According to DFT-LDA, the neutral As vacancy (site 3 of 3) in In5Ga2P4As3 [Cm] (supercell size: 42 atoms, reference: pure elements) (remark: doubtful: it includes the strain energy of another functional's geometry) has a formation energy of 2.36 eV. According to AM05, a neutral N interstitial in CaMg4Ag2 [P42/mnm] (28-atom cell, from the pure elements) (remark: doubtful: it includes the strain energy of another functional's geometry) has a formation energy of -0.51 eV. At the DFT (PBEsol) level, a neutral Nb-on-Ta antisite in TaNb2Mo3 [Pmma] (24-atom cell, from the pure elements) shows a formation energy of 0.03 eV. At the HSE06 hybrid DFT level, a neutral native Pd interstitial in BaPd4B [Pnma] (supercell size: 24 atoms, reference: pure elements) (remark: doubtful: it includes the strain energy of another functional's geometry) shows a formation energy of 2.15 eV. According to r2SCAN+rVV10, a neutral S-on-Sn antisite in 1T-SnS2 (S-rich case, periodic cell with 27 atoms) (remark: doubtful: it includes the strain energy of another functional's geometry) has a formation energy of 1.58 eV. According to DFT (PBEsol), a neutral Si vacancy in ThCr2Si2-type LaCo2Si2 [I4/mmm] (25-atom cell, from the pure elements) has a formation energy of 3.53 eV. At the r2SCAN meta-GGA level, a neutral Sn-on-S antisite in RaAg2SnS4 [I222] (supercell size: 32 atoms, reference: pure elements) shows a formation energy of 3.27 eV. According to DFT (PBEsol), the neutral Al vacancy in PuAl3 [Pm-3m] (Pu-rich case, periodic cell with 32 atoms) has a formation energy of 1.69 eV. According to DFT-LDA, a neutral P vacancy (site 1 of 4) in Nb8As3P5 [Amm2] (32-atom cell, from the pure elements) (remark: doubtful: it includes the strain energy of another functional's geometry) has a formation energy of 4.80 eV. At the WC level, the neutral O vacancy in Al2CO [P-4m2] (supercell size: 32 atoms, reference: pure elements) shows a formation energy of 6.15 eV. At the r2SCAN+D3(BJ) level, the neutral Te vacancy (site 5 of 6) in TaTe3 [P2_1/m] (Ta-rich case, periodic cell with 32 atoms) shows a formation energy of 1.92 eV. At the HSE06 hybrid DFT level, a neutral Ti-on-Sc antisite (site 3 of 5) in Sc12TiIn3 [P4/mmm] (supercell size: 32 atoms, reference: pure elements) (remark: doubtful: it includes the strain energy of another functional's geometry) shows a formation energy of 0.68 eV. According to MS0, a neutral Se vacancy (site 3 of 3) in Zn4SSe3 [P3m1] (32-atom cell, from the pure elements) (remark: doubtful: it includes the strain energy of another functional's geometry) has a formation energy of 3.81 eV. At the DFT (PBEsol) level, the neutral Au vacancy (4-fold site) in Ba2PdAu3Zn4 [P-4m2] (supercell size: 30 atoms, reference: pure elements) shows a formation energy of 1.09 eV. At the r2SCAN meta-GGA level, the neutral Ti vacancy (site 3 of 7) in WTi7Si5Ge3 [Pm] (supercell size: 32 atoms, reference: pure elements) (remark: doubtful: it includes the strain energy of another functional's geometry) shows a formation energy of 1.90 eV. At the r2SCAN+rVV10 level, a neutral In-on-Ga antisite in InGa2Al2N5 [Imm2] (supercell size: 30 atoms, reference: pure elements) shows a formation energy of 1.44 eV.